Compound, Case, Functional, Remark, Out-of-plane electric field in the film (magnitude) [MV/cm]
a shorted capacitor of tetragonal (P42/nmc) ZrO2 (100) between Ta-ended TaN(111) electrodes, "8 cation planes thick, clamped to the polar phase's lattice, pseudocubic indices, fourfold axis in the plane along the polar phase's long axis, rock-salt TaN strained to fit the film, abrupt single-domain model", PBEsol on r²SCAN+rVV10 geometries, not checked against measurements; an electrode reconstructed; a band edge may be pinned at the Fermi level, 1.0